DFT results

| formula | system | theory | remark | mean H-F ICOHP (added H bonded to 1 F) [eV] | mean H-F bond order ICOBI (added H bonded to 1 F) |
|---|---|---|---|---|---|
| initially bare diamond(100), with symmetric dimers (2×1), after adsorbing 15.8 HF per nm² | A = 1.01 nm² per surface cell | r2SCAN+rVV10 | from a provisional projection; r2SCAN+rVV10's magnetism here may be an artefact | -8.94 | 0.61 |